crystal  symmetry  theory  MLIP-predicted bulk modulus (Reuss average) at 300 K [GPa]  measured
NaCuTe  P-6m2  a learned potential, Reuss's bound at 300 K, on a structure that the potential relaxed and DFT didn't  28  -
SrIrSi₃  No. 107  PET-OMat, Reuss's bound at 300 K (on a structure that the potential relaxed and DFT didn't)  97  -
PrNi₅As₃  No. 63  a learned potential, Reuss's bound at 300 K, on a structure that the potential relaxed and DFT didn't  141.8  -
lanthanum (La)  No. 225  a learned potential, Reuss's bound at 300 K, on a structure that the potential relaxed and DFT didn't  28.7  La (P63/mmc): bulk modulus 24.3 GPa (298 K, isothermal)
Tl3BiTe3  R3c  a learned potential, Reuss's bound at 300 K, on a structure that the potential relaxed and DFT didn't  25.2  -
YbTiN₂  No. 166  PET-OMat, Reuss's bound at 300 K (on a structure that the potential relaxed and DFT didn't)  203  -
Pd₅TlP₃  No. 63  a learned potential, Reuss's bound at 300 K, on a structure that the potential relaxed and DFT didn't  116.5  -
B1 scandium arsenide  -  a learned potential, Reuss's bound at 300 K, on a structure that the potential relaxed and DFT didn't  93.3  -